First-principles data

Calculations on Zn-doped InAlP2 (P-4m2, 3.12% of In sites substituted, 3.4×10²⁰ cm⁻³) (ordered alloy, periodic array of neutral dopants, at the undoped r2SCAN lattice, no spin-orbit coupling) with TASK on r2SCAN geometries (remark: not checked against measurements) yield an E_VBM − EF (pristine host, rigid bands, equal hole concentration) of 0.155 eV and a DOS at the Fermi level in the rigid-band approximation (undoped host, same hole density) of 4.1e+21 per eV per cm³.

With LAK on r2SCAN geometries, we obtain for GaSb (F-43m) with Ge on 6.25% of the Sb sites (1.1×10²¹ cm⁻³) (periodic array of neutral dopants, at the undoped r2SCAN+rVV10 lattice, no spin-orbit coupling) (remark: not checked against measurements) an E_VBM − EF (pristine host, rigid bands, equal hole concentration) of 0.388 eV and a DOS at the Fermi level in the rigid-band approximation (undoped host, same hole density) of 4.7e+21 per eV per cm³.

With LAK on r2SCAN geometries, we obtain for bulk AlSb (F-43m) in which 1.56% of the aluminum sites are occupied by zinc (impurity density 2.7×10²⁰ cm⁻³) (periodic array of neutral dopants, at the undoped r2SCAN+rVV10 lattice, no spin-orbit coupling) (remark: not checked against measurements) an EV − EF (undoped host with the same number of holes in jellium) of 0.115 eV.

With LAK on r2SCAN geometries, we obtain for InAlP2 (P-4m2) with C on 6.25% of the P sites (1.4×10²¹ cm⁻³) (ordered alloy, periodic array of neutral dopants, at the undoped r2SCAN lattice, no spin-orbit coupling) (remark: not checked against measurements) an EV − EF (undoped host with the same number of holes in jellium) of 0.279 eV.

Calculations on InAs (F-43m) with Hg on 3.12% of the In sites (5.6×10²⁰ cm⁻³) (periodic array of neutral dopants, at the undoped r2SCAN+rVV10 lattice, no spin-orbit coupling) with HSE06 on r2SCAN geometries (remark: not checked against measurements) yield a hole Fermi energy measured down from the top of the valence band of 0.183 eV and a CBM position above EF of 0.483 eV.

Calculations on bulk GaSb (F-43m) in which 3.12% of the antimony sites are occupied by germanium (impurity density 5.5×10²⁰ cm⁻³) (periodic array of neutral dopants, at the undoped r2SCAN+rVV10 lattice, no spin-orbit coupling) with LAK on r2SCAN geometries (remark: not checked against measurements) yield a hole Fermi energy measured down from the top of the valence band of 0.252 eV and a CBM position above EF of 0.975 eV.

Calculations on bulk AlP (F-43m) in which 3.12% of the aluminum sites are occupied by cadmium (impurity density 7.6×10²⁰ cm⁻³) (periodic array of neutral dopants, at the undoped r2SCAN lattice, no spin-orbit coupling) with r2SCAN meta-GGA (remark: not checked against measurements) yield an EV − EF (undoped host with the same number of holes in jellium) of 0.129 eV.

With r2SCAN meta-GGA, we obtain for Si-doped AlAs (F-43m, 6.25% of As sites substituted, 1.4×10²¹ cm⁻³) (periodic array of neutral dopants, at the undoped r2SCAN lattice, no spin-orbit coupling) (remark: not checked against measurements) a hole Fermi energy measured down from the top of the valence band of 0.180 eV and a CBM position above EF of 1.810 eV.